Q: What does r²SCAN give for SrAg5Ge2 [Immm]?
A: The unscreened plasma energy of free electrons is 4.74 eV, the least unscreened plasma energy over polarisations is 4.40 eV, the lowest plasmon is 10.07 eV, the plasmonic quality −ε1/ε2 at 633 nm is 0.35, the sunlight absorbed by an opaque piece is 41 % and the daylight through a 10 nm film is 37 %.